Calculations on tetragonal BaHf2Mg2O7 (I4/mmm) with r2SCAN yield a mean phonon frequency (Ba) of 98 cm-1, a mean phonon frequency (Mg) of 315 cm-1, a mean phonon frequency (Hf) of 167 cm-1 and a mean phonon frequency (O) of 410 cm-1.
With r²SCAN+rVV10, we obtain for InCl3 (C2/m) a mean phonon frequency (In) of 130 cm-1 and a mean phonon frequency (Cl) of 181 cm-1.
Calculations on monoclinic Ag3CuF7 (Cm) with r2SCAN yield a mean phonon frequency of 210 cm-1, a Debye temperature of the mean phonon frequency of 402 K, a widest phonon gap of 13 cm-1, a zero point energy of 39.0 meV/atom and an isochoric specific heat at 298 K of 0.474 J/(g K).
Calculations on Heusler Co2HfSn (Fm-3m) with r2SCAN yield a mean phonon frequency (Co) of 187 cm-1, a mean phonon frequency (Hf) of 134 cm-1 and a mean phonon frequency (Sn) of 156 cm-1.
Calculations on orthorhombic PdSe2 with r²SCAN+rVV10 yield a mean phonon frequency of 158 cm-1, a Debye temperature of the mean phonon frequency of 304 K, a widest phonon gap of 0 cm-1, a zero point energy of 29.4 meV/atom and an isochoric specific heat at 298 K of 0.267 J/(g K).
With r²SCAN+U, we obtain for monoclinic F5OV3 (C2/m) a mean phonon frequency of 304 cm-1, a Debye temperature of the mean phonon frequency of 583 K, a widest phonon gap of 0 cm-1, a zero point energy of 56.5 meV/atom and an isochoric specific heat at 298 K of 0.700 J/(g K).
With r2SCAN, we obtain for trigonal Ba3O9Sb2Zn (P-3m1) a mean phonon frequency (Ba) of 115 cm-1, a mean phonon frequency (Zn) of 157 cm-1, a mean phonon frequency (Sb) of 235 cm-1 and a mean phonon frequency (O) of 378 cm-1.
With r2SCAN, we obtain for monoclinic CaO3Ti (P21/c) a mean phonon frequency (Ca) of 219 cm-1, a mean phonon frequency (Ti) of 352 cm-1 and a mean phonon frequency (O) of 425 cm-1.